Simulation summary

formula, symmetry, case, method, result
AgTlI2, I4/mcm, "(100) surface, 12.3 Å film", DFT-LDA, EA 4.80 eV
Nb2IrAl3, P63/mmc, -, HSE, calculated band gap E_g 0.00 eV
BaPtGa3, I4mm, "(100) surface, 13.4 Å film", optB88-vdW, electron work function 3.67 eV
Zr₅Ti₃N₄, No. 25, "neutral O interstitial defect, periodic cell with 36 atoms", HSE, density of electronic states g(E) within roughly 0.4 eV on either side of the Fermi level 0.359 states/eV per atom